Simulation summary

[r2SCAN+rVV10] Rb3Fe3Cl13 in P2 (remark: the magnetic order is undecided): magnetic moment per atom = 0.2 μB per atom